First-principles data

clean amorphous Al₂O₃, surface Al atom (bonded to 3 O, and to C of the adsorbate; 0.1 Å below the adsorbate-free surface's top heavy atom) beside intact adsorbed AlMe3, coverage 0.90 per nm² by r²SCAN ΔSCF on r²SCAN+rVV10 geometries (remark: its lab check passed, but had no case like this; one small patch, and a learned potential made the glass; at best metastable, as a reacted form is lower) -> ΔBE(Al 2p3/2) vs. the substrate peak -0.49 eV, initial-state term of ΔEB(Al 2p3/2) relative to the substrate line -0.63 eV, final-state contribution to the Al 2p3/2 core-level shift relative to the substrate peak 0.14 eV